Calculated properties

| Crystal | Symmetry | Theory | Result |
|---|---|---|---|
| LaScN2 | R-3m, rhombohedral | DFT (r2SCAN) | shear modulus of elasticity 90 GPa; modulus of elasticity in tension 227 GPa |
| Zn9B2N8 | P213 | DFT (r2SCAN) | ε_∞ (r2SCAN) 7.16 |
| pyrite-type iridium(IV) selenide | - | DFT (r2SCAN) | theoretical density 10.49 g/cm³; energy above the lowest-energy combination of other phases 130 meV per atom; cohesive energy of the solid 4.35 eV per atom; density of states at the Fermi level 0.93 per eV per atom |
| Zr3Be2Si2Sb2 | P-3m1, trigonal | DFT (r2SCAN) | volume 18 Å^3/atom |
| Li4GaAl3O8 | P1 | DFT (r2SCAN) | volume 10 Å^3/atom |
| Na5Fe4(AsO4)5(SeO4) | I-4c2 | r2SCAN+rVV10 | formation enthalpy -1.6 eV per atom |
| Rh2Pt6P3 | I4_1md, tetragonal | DFT (r2SCAN) | volume 15 Å^3/atom |
| TiPt3 | P6_3/mmc, hexagonal | DFT (r2SCAN) | theoretical density 17.44 g/cm³; energy above the lowest-energy combination of other phases 14 meV per atom; cohesive energy of the solid 6.34 eV per atom; density of states at the Fermi level 0.24 per eV per atom |